Computed values

r²SCAN run on V2MnIr (F-43m) finished: distance between the nearest manganese and iridium atoms = 2.61 angstrom, V–V nearest-neighbor distance = 2.61 angstrom
r²SCAN run on Sr2TcO3N (Cmcm, no. 63) finished: distance between the nearest technetium and nitrogen atoms = 1.83 angstrom, distance between the nearest technetium and oxygen atoms = 2.06 angstrom, distance between the nearest strontium and oxygen atoms = 2.46 angstrom
r²SCAN run on HfPt6Ag (P4/mmm, no. 123) finished: distance between the nearest hafnium and platinum atoms = 2.80 angstrom, Pt–Pt nearest-neighbor distance = 2.80 angstrom, distance between the nearest platinum and silver atoms = 2.82 angstrom
r²SCAN run on Li6PaO6 (R-3m, no. 166) finished: distance between the nearest lithium and oxygen atoms = 1.94 angstrom, distance between the nearest protactinium and oxygen atoms = 2.15 angstrom
r²SCAN run on Ca2IrPt3Sn4 (P-4m2, no. 115) finished: distance between the nearest platinum and tin atoms = 2.60 angstrom, distance between the nearest iridium and tin atoms = 2.65 angstrom, distance between the nearest calcium and tin atoms = 3.35 angstrom
r²SCAN run on Sr(NO2)2·H2O (P21, no. 4) finished: distance between the nearest hydrogen and oxygen atoms = 0.98 angstrom, distance between the nearest nitrogen and oxygen atoms = 1.24 angstrom, distance between the nearest strontium and oxygen atoms = 2.54 angstrom
r2SCAN+rVV10 run on C2H4N6O2 (C2/c, no. 15) finished: distance between the nearest hydrogen and nitrogen atoms = 1.02 angstrom, distance between the nearest oxygen and nitrogen atoms = 1.24 angstrom, N–N nearest-neighbor distance = 1.31 angstrom, distance between the nearest carbon and nitrogen atoms = 1.33 angstrom
r2SCAN+U run on Rb2FeNpO6 (Fm-3m, no. 225) finished: distance between the nearest neptunium and oxygen atoms = 2.03 angstrom, distance between the nearest iron and oxygen atoms = 2.07 angstrom, distance between the nearest rubidium and oxygen atoms = 2.90 angstrom